Simulation summary

An In atom (neighbours O at 2.05, 2.11, 2.16, 2.18, 2.24 and 2.36 Å; nearest metal Zn at 2.98 Å; 4.3 Å from the defect) at interstitial H (charge 0; as H on metal; nearest metals Zn at 1.8 Å, Zn at 1.8 Å, Zn at 3.4 Å, Zn at 3.4 Å and Ga at 3.5 Å) in low-density amorphous InGaZnO4 (5.53 g/cm³) was studied in HSE06 on r²SCAN geometries (remark: a learned potential made the glass; this method's Ga and In couplings were 30 to 70% too small in two measured radicals; the isotropic part lacks core polarization; this form is never the stable one in HSE06), where its isotropic ¹¹⁵In hyperfine coupling equals -19.8 MHz, its principal ¹¹⁵In hyperfine value (smallest in size) equals -17.1 MHz, its principal ¹¹⁵In hyperfine value (middle in size) equals -21.0 MHz and its principal ¹¹⁵In hyperfine value (largest in size) equals -21.2 MHz.
The reaction O-H* + HfCp(NMe2)3 → O-Hf(C5H5)(NMe2)2* + HNMe2 (HfCp(NMe2)3 = (cyclopentadienyl)tris(dimethylamido)hafnium) at a full inhibitor layer of butyl(dimethylamino)dimethylsilane (bound by SiMe2(nBu)(NMe2) + H* → SiC6H15* + C2H7N; 2.5 per nm²) on a-HfO2 (6.7 OH/nm²) (surface cell area 1.19 nm²) was studied in rev-vdW-DF2//r²SCAN+rVV10 (remark: not checked against measurements; from a constrained structure, not a true saddle; one patch of a glass that a learned potential made), where its transition-state energy (relative to the separated reactants) equals 5.84 eV, its activation barrier (from the adsorbed state) equals 6.54 eV and its shift of the transition-state energy by the inhibitor (inhibited less uninhibited surface, each at its best site) equals 7.25 eV.
Within transition-state theory on optB88-vdW//r²SCAN+rVV10, AsH3 adsorbed on amorphous SiO2 with 4.1 OH per nm² (1.45 nm² cell, gas at 10 Pa) (remark: not checked against measurements; one patch of a glass that a learned potential made; the slab has a lower form) is found to have a log10 of the equilibrium fractional coverage by the intact molecule, ignoring reactions (250 °C) of -6.6.
Within rev-vdW-DF2, the reaction Ru(cymene)(tmm)* + O* → Ru(cyclo[C(CH(CH3)2)CHCHC(CH2)CHCH])(tmm)* + OH* on Ru(0001) (cymene: p-cymene, tmm: trimethylenemethane) is found to have a C-H distance in the transition state (breaking bond) of 1.46 Å, a H-O distance in the transition state (forming bond) of 1.26 Å, a magnitude of the transition state's imaginary frequency (rigid slab) of 1420 cm-1, a net Bader charge on the adsorbate in the transition state of -0.87 e and a zero-point correction to the forward barrier of -0.15 eV.
Within HISS, Sc on a lattice site (Sc_Si) in silicon (overall spin moment 0 μB when the defect charge is +1, 1 μB when it is 0, metastable arrangement when it is 0) (remark: it has rearranged away from the named sites; such values missed their lab check) is found to have a vertical emission energy if radiative (electron capture at charge +1) of 0.84 eV, a vertical photoionization energy (electron release from charge 0) of 1.02 eV, a vertical emission energy if radiative (hole capture at charge 0) of 0.40 eV and a vertical photoionization energy (hole release from charge +1) of 0.58 eV.